r2SCAN gives the (022̄1) surface of rhombohedral Ti₃Mo₂Ru₂ (space group R3̄m, No. 166) a work function of 3.55 eV.